First-principles data

Crystal; Case; Method; Remark; Result
bare (110)-oriented tungsten surface; "surface W atom (bonded to 10 W, and to F and B of the adsorbate; 0.1 Å above the adsorbate-free surface's top heavy atom; one of 3 alike) beside intact adsorbed BF3, surface concentration Γ = 0.88 nm⁻²"; RPBE ΔSCF on r2SCAN+rVV10 geometries; its lab check passed, but had no case like this; "EB(W 4f7/2) (EF = 0, calibrated to one experimental line) 31.39 eV; W 4f7/2 CLS relative to the substrate component 0.00 eV"
Ir(111), with a quarter layer of O in fcc hollows (2×2); "W atom (in Cl3OW; bonded to O and 3 Cl, and to O and Ir of the surface) of reacted WOCl4 (split into Cl3OW (on Ir and O) and Cl (on Ir)), coverage 0.98 per nm²"; PBEsol ΔSCF on r2SCAN+rVV10 geometries; "its lab check passed, but had no case like this; its calibration, in a metal, may not carry over; other products may be lower; less sure for a transition metal in a compound"; EB(W 4f7/2) (EF = 0, calibrated to one experimental line) 33.35 eV
clean cubic TaN(100) in a distorted geometry; W atom (bonded to 6 C) of intact adsorbed W(CO)6, surface concentration Γ = 0.65 nm⁻²; PBEsol ΔSCF on r2SCAN+rVV10 geometries; "its lab check passed, but had no case like this; the thin slab distorts; the surface is metastable, as it has a lower form; a lower magnetic state wasn't used; the slab is probably too thin, so it may be 0.4 eV off; its calibration, in a metal, may not carry over; less sure for a transition metal in a compound"; EB(W 4f7/2) (EF = 0, calibrated to one experimental line) 31.44 eV